{"compound": "rutile GeO2", "space_group": "P42/mnm", "system": "interstitial P, in the lowest form on its migration path", "method": "HSE06", "remark": "not checked against measurements", "defect relaxation volume in charge state +3 at E_F = E_VBM [Å^3]": 21.5, "relaxation volume at charge +3, Fermi level at the bottom of the conduction band [Å^3]": 46.9}
{"compound": "gaseous In(OAc)3", "system": "name: tris(acetato)indium", "method": "ωB97M-V//ωB97X-D3(BJ)", "In 5s component of the MO hosting the attached electron after geometry relaxation of the anion [%]": 45, "O 2p component of the MO hosting the attached electron after geometry relaxation of the anion [%]": 26, "In 5p component of the MO hosting the attached electron after geometry relaxation of the anion [%]": 20, "contribution from outside the free atoms' occupied shells to the extra electron's orbital in the optimised anion [%]": 5, "r.m.s. radius of the attached electron's orbital in the geometry-optimised anion [Å]": 2.1}